DFT results

With HSE06-D3(BJ)//r2SCAN+rVV10, we obtain for the etch step (*O)3Si(CH3) + HF(g) + HF(g) → (*O)3SiF + CH4(g) + HF(g) (HF replacing CH3, with a second HF as the proton's relay) on a-SiO2 with a surface Si-CH3 concentration of 4.1 × 10¹⁴ cm⁻² (four-coordinate Si site, Si-O = 1.61/1.64/1.66 Å and Si-C = 1.84 Å in the initial state, 1.84 Å bond dissociates, 1.45 nm² periodic cell) (remark: not checked against measurements; one patch of a glass that a learned potential made; one site of one small amorphous model) a combined adsorption energy E_ads of both molecules in the pre-reaction complex (negative if favourable) of -0.89 eV. Calculations on the etch step (*Si)(*SiH)2SiF + HF(g) + HF(g) → (*SiH)2SiF2 + *SiH + HF(g) (HF breaking the Si-Si back bond, with a second HF as the proton's relay) on Si(110), with one H on each top Si atom (1.25 nm² cell) with HSE06-D3(BJ)//r2SCAN+rVV10 (remark: not checked against measurements) yield a combined adsorption energy E_ads of both molecules in the pre-reaction complex (negative if favourable) of -0.66 eV, an overall reaction energy (isolated reactants to isolated products) of -0.79 eV, a reaction energy from separated reactants to adsorbed products of -1.02 eV and an E_des of the gaseous product of 0.23 eV.